Simulation summary

compound  space group  case  functional  ionization energy [eV]
Ruddlesden-Popper Ba$_{2}$O$_{4}$Sn  I4/mmm  (001) surface plane, thickness t = 13.3 Å  PBE  3.3